crystal; symmetry; case; theory; result
Ta2W4Mo; R-3m; -2.4% uniaxial strain along [0001]; DFT-r2SCAN; "density of states within about 0.2 eV of the Fermi level 0.384 states/eV per atom; energy relative to the unstrained cell 8.143 meV/atom; uniaxial stress, positive in tension -7.075 GPa"
Cu3Li; Pm-3m; -; DFT-PBEsol; "density 7.081 g/cm³; mean distance to the nearest neighbour 2.540 Å; lattice constant a 3.592 Å; mean distance from the Li site to its 12 nearest neighbours 2.540 Å"